Computed values

Pt₂B (P6₃/mmc, hexagonal), substitutional Ru impurity at the Pt site, on 1 of 16 sublattice sites by SOGGA11 -> density of states N(E) averaged over approximately E_F ± 0.4 eV 0.503 states/eV per atom
Sr₂Pt₅Ag₅ (Pmmm, orthorhombic), substitutional Ni impurity at the Pt site (next to 5 Ag and 3 Pt), on 1 of 10 sublattice sites by HSE (remark: doubtful: it includes the strain energy of another functional's geometry) -> substitutional energy 1.08 eV
LaFe₂C₂ (Fddd, orthorhombic) by r²SCAN -> enthalpy of formation -0.10 eV atom⁻¹
La2AgIn3 (P3m1), (11-20) surface, 7.3 Å film by LDA -> work function φ 3.88 eV